DFT results

Crystal	Symmetry	System	Functional	Remark	Result
Ge2Si7Sn3	P3m1	Pb-for-Sn substitution (PbSn) (site 3 of 3), on 1 of 9 sublattice sites	WC	doubtful: it includes the strain energy of another functional's geometry	substitution energy 0.7 eV
Au2Ga2HfLa	P-6m2	-	MACE-MPA-0 (machine-learned potential)	-	lowest optical phonon at the zone centre (negative if imaginary) 62.56 cm⁻¹
(11-20) CuNiSiSr surface	P-6m2	8.1 Å thick	HISS	doubtful: it includes the strain energy of another functional's geometry	surface energy 1.1 J/m2
half-Heusler RuSbZr	-	Si-for-Sb substitution (SiSb), on 1 of 8 sublattice sites	r2SCAN+SOC	-	substitution energy 1.0 eV
(110) C2CuNa surface	P4/mmm	10.5 Å thick	DFT-HSE06	-	calculated smallest direct gap 2.582 eV
1T-platinum ditelluride	-	Sn-for-Te substitution (SnTe), 5.56% Sn doping	SOGGA	-	density of states within about 0.4 eV of the Fermi level 0.340 states/eV per atom
Li2Pb2S3	C2/m	-	DFT-HSE06	-	mean distance from Li to its 4 nearest neighbours 2.462 Å
ordered In0.5Ga0.5N	Pmc2_1	-	r2SCAN+SOC	doubtful: it includes the strain energy of another functional's geometry	formation energy -0.3 eV/atom
(010) Ba2Bi2O2Te3 surface	C2/m	6.5 Å thick	DFT-PBEsol	-	surface energy 0.6 J/m2
A15 AlMo3	Pm-3n	Sn-for-Al substitution (SnAl), on 1 of 8 sublattice sites	DFT-HSE06	-	density of states within about 0.4 eV of the Fermi level 0.392 states/eV per atom
pyrite-type palladium pernitride	-	neutral Pd monovacancy (VPd), 48-atom supercell, Pd-rich conditions	DFT (LDA)	doubtful: it includes the strain energy of another functional's geometry	formation energy 0.3 eV
CrO4ScZn	Imma	-	PBEsol+SOC	-	largest spin moment on one atom 2.665 μB; largest orbital moment on one atom, in size 0.033 μB
Ag2Au10La	P-1	Mg-for-Ag substitution (MgAg), on 1 of 4 sublattice sites	HISS	-	density of states within about 0.4 eV of the Fermi level 0.252 states/eV per atom
AuSe3SrY	-	(010) film, approximately 8 Å thick, indexed in the unit cell of the ordered structure	DFT-HSE06	-	electron affinity 3.4 eV
Ti2Rh5Si	Pbam	-	LAK	doubtful: it includes the strain energy of another functional's geometry	formation energy -0.9 eV/atom
Mn2Ga2Sn	-	(0001) film, about 15 Å thick (on the ordered crystal's own axes), with Pb for the outermost Ga	WC	-	net magnetic moment 1.0 μB/atom
CoIrO6Sr	P312	neutral interstitial H (H_i), periodic cell with 27 atoms	DFT-r2SCAN	-	largest shift of a host atom 0.218 Å
TlCuHfS3	Cmcm	Zr substituting for Hf, 1 in 6	DFT-r2SCAN	-	substitution energy -0.1 eV
N2WZr	P-6	-	DFT (LDA)	doubtful: it includes the strain energy of another functional's geometry	formation energy -1.6 eV/atom
Cl2IV	Cmcm	-	DFT (LDA)	-	net magnetic moment 0.4 μB/atom
AgAuMgSrZn	C2	-	TM	-	density of states within about 0.4 eV of the Fermi level 0.476 states/eV per atom
SrSi7P10	P1	Ge substituting for P (site 3 of 10), 1 in 20	DFT-PBEsol	-	substitution energy 1.4 eV
HgSe	P42/mnm	Li substituting for Hg, 1 in 16	DFT-r2SCAN	-	lattice constant a 7.483 Å; lattice constant c 4.368 Å; mean distance from the doped site to its 4 nearest neighbours 2.550 Å; change in volume per atom -1.882 %
La2O6VZn	R-3	neutral La monovacancy (v_La), periodic cell with 30 atoms	DFT-PBEsol	-	density of states within about 0.4 eV of the Fermi level 0.001 states/eV per atom; net spin moment of the cell 0.000 μB; largest spin moment on one atom 0.000 μB